First-principles data

Task: estimate the r²SCAN ΔSCF on r²SCAN+rVV10 geometries result for a surface F atom (bonded to Hf, and to Zr of the adsorbate; 0.6 Å below the adsorbate-free surface's top heavy atom) beside intact adsorbed ZrCl4 on F-terminated m-HfO₂(-111) (18.3 F nm⁻²) (coverage = 0.76/nm2) (remark: its lab check passed, but had no case like this; the surface is metastable, as it has a lower form; partly dissociated, with a bond stretched by over 18%).
Answer: F 1s BE (vs. E_vac of the adsorbate-free surface, one-point calibration to experiment) 691.43 eV